1. gaseous Ru(allyl), name: (allyl)ruthenium: binary-encounter-Bethe (BEB) theory on G0W0 levels//ωB97X-D3(BJ) (remark: not checked against measurements) peak total electron-impact ionization cross section 17.7 Å², electron energy at the peak of the ionization cross section 66 eV
2. gaseous SiH2Br, name: bromosilyl radical: binary-encounter-Bethe (BEB) theory on Hartree-Fock orbitals with an ωB97M-V threshold (remark: this method missed its lab check) peak total electron-impact ionization cross section 8.21 Å²
3. gaseous SiH3(OCH2CF3), name: (2,2,2-trifluoroethoxy)silane: binary-encounter-Bethe (BEB) theory on G0W0 levels//ωB97X-D3(BJ) (remark: this method missed its lab check) peak total electron-impact ionization cross section 12.7 Å²
4. gaseous Rh(Me-amd)2, name: bis(N,N'-dimethylacetamidinato)rhodium: binary-encounter-Bethe (BEB) theory on G0W0 levels//ωB97X-D3(BJ) (remark: not checked against measurements) peak total electron-impact ionization cross section 41.6 Å², electron energy at the peak of the ionization cross section 72 eV
5. gaseous P2, name: diphosphorus: binary-encounter-Bethe (BEB) theory on Hartree-Fock orbitals with an ωB97M-V threshold (remark: this method missed its lab check) peak total electron-impact ionization cross section 7.46 Å²
6. gaseous SnH3(NHtBu), name: (tert-butylamido)trihydridotin: binary-encounter-Bethe (BEB) theory on Hartree-Fock orbitals with an ωB97M-V threshold (remark: this method missed its lab check) peak total electron-impact ionization cross section 17.8 Å²
7. gaseous SiCl3(SH), name: trichloro(sulfanyl)silane: binary-encounter-Bethe (BEB) theory on G0W0 levels//ωB97X-D3(BJ) (remark: this method missed its lab check) peak total electron-impact ionization cross section 16.6 Å²
8. gaseous SeF, name: selenium monofluoride: binary-encounter-Bethe (BEB) theory on G0W0 levels//ωB97X-D3(BJ) (remark: this method missed its lab check) peak total electron-impact ionization cross section 5.10 Å²
9. gaseous NbCl5(NCMe), name: (acetonitrile)pentachloroniobium: binary-encounter-Bethe (BEB) theory on Hartree-Fock orbitals with an ωB97M-V threshold (remark: not checked against measurements) peak total electron-impact ionization cross section 24.8 Å², electron energy at the peak of the ionization cross section 74 eV
10. gaseous SiEt(NMe2), name: (dimethylamido)(ethyl)silicon: binary-encounter-Bethe (BEB) theory on G0W0 levels//ωB97X-D3(BJ) (remark: this method missed its lab check) peak total electron-impact ionization cross section 18.6 Å²
11. gaseous CHF2I, name: difluoroiodomethane: binary-encounter-Bethe (BEB) theory on G0W0 levels//ωB97X-D3(BJ) (remark: this method missed its lab check) peak total electron-impact ionization cross section 9.19 Å²
12. gaseous AsOBr2, name: dibromooxoarsenic: binary-encounter-Bethe (BEB) theory on Hartree-Fock orbitals with an ωB97M-V threshold (remark: this method missed its lab check; its ionization threshold is unsure) peak total electron-impact ionization cross section 11.6 Å²
13. gaseous B(allyl)Cl2, name: (allyl)dichloroborane: binary-encounter-Bethe (BEB) theory on Hartree-Fock orbitals with an ωB97M-V threshold (remark: this method missed its lab check) peak total electron-impact ionization cross section 14.6 Å²
14. gaseous GaBr, name: gallium monobromide: binary-encounter-Bethe (BEB) theory on G0W0 levels//ωB97X-D3(BJ) (remark: this method missed its lab check) peak total electron-impact ionization cross section 8.03 Å²
15. gaseous HfCp(NMe2)3, name: (cyclopentadienyl)tris(dimethylamido)hafnium: binary-encounter-Bethe (BEB) theory on G0W0 levels//ωB97X-D3(BJ) (remark: not checked against measurements) peak total electron-impact ionization cross section 44.2 Å², electron energy at the peak of the ionization cross section 71 eV
16. gaseous C2H5Br, name: bromoethane: binary-encounter-Bethe (BEB) theory on G0W0 levels//ωB97X-D3(BJ) (remark: this method missed its lab check) peak total electron-impact ionization cross section 10.3 Å²
17. gaseous MgCl(NEt2), name: chloro(diethylamido)magnesium: binary-encounter-Bethe (BEB) theory on G0W0 levels//ωB97X-D3(BJ) (remark: this method missed its lab check) peak total electron-impact ionization cross section 20.6 Å²
18. gaseous SiHMe, name: hydrido(methyl)silicon: binary-encounter-Bethe (BEB) theory on Hartree-Fock orbitals with an ωB97M-V threshold (remark: this method missed its lab check) peak total electron-impact ionization cross section 7.35 Å²
19. gaseous CaMe, name: methylcalcium: binary-encounter-Bethe (BEB) theory on G0W0 levels//ωB97X-D3(BJ) (remark: this method missed its lab check) peak total electron-impact ionization cross section 9.18 Å²
20. gaseous Pd(OH)(Me-amd), name: (N,N'-dimethylacetamidinato)(hydroxo)palladium: binary-encounter-Bethe (BEB) theory on Hartree-Fock orbitals with an ωB97M-V threshold (remark: not checked against measurements) peak total electron-impact ionization cross section 20.4 Å², electron energy at the peak of the ionization cross section 84 eV
21. gaseous MoCl4(NCMe)2, name: bis(acetonitrile)tetrachloromolybdenum: binary-encounter-Bethe (BEB) theory on G0W0 levels//ωB97X-D3(BJ) (remark: not checked against measurements) peak total electron-impact ionization cross section 35.3 Å², electron energy at the peak of the ionization cross section 68 eV
22. gaseous Ir(SiH3)(CO)4, name: tetracarbonyl(silyl)iridium: binary-encounter-Bethe (BEB) theory on G0W0 levels//ωB97X-D3(BJ) (remark: not checked against measurements) peak total electron-impact ionization cross section 22.0 Å², electron energy at the peak of the ionization cross section 82 eV
23. gaseous SnCl2(py), name: dichloro(pyridine)tin: binary-encounter-Bethe (BEB) theory on G0W0 levels//ωB97X-D3(BJ) (remark: this method missed its lab check) peak total electron-impact ionization cross section 24.6 Å²
24. gaseous SiMe2Cl2, name: dichlorodimethylsilane: binary-encounter-Bethe (BEB) theory on G0W0 levels//ωB97X-D3(BJ) (remark: this method missed its lab check) peak total electron-impact ionization cross section 16.0 Å²